PBEsol run on VNiGe (Pnma) finished: volume = 12.6 Å³ per atom
PET-OMat-S (machine-learned potential) run on Nb4IrRhAl6 (#164) finished: volume = 15.7 Å³ per atom